Calculated properties

compound  symmetry  system  functional  remark  result
Cd2Zn4S2TeSe3  C2  -  Stillinger-Weber (force field)  -  VRH shear modulus G 19.54 GPa; polycrystalline Young's modulus (Hill) 53.96 GPa; highest Γ-point phonon frequency of the simulation cell 396.4 1/cm; VRH Poisson's ratio 0.381; longitudinal sound speed in the polycrystalline material 4.298 km s⁻¹; transverse sound velocity v_t of the polycrystalline aggregate 1.886 km s⁻¹
InN3Zr4  P6_3/mmc  -  hybrid DFT (HSE06)  -  density of electronic states g(E) within roughly 0.4 eV on either side of the Fermi level 0.221 states/eV per atom
Al2Pd8Sb  C2/m  (100) face, 19.8 Å film  DFT (PBEsol)  -  calculated band-gap energy 0.0 eV
CuPd3Sr4  Pm  -  DFT (r2SCAN)  doubtful: it includes the strain energy of another functional's geometry  ΔH_f -0.4 eV atom⁻¹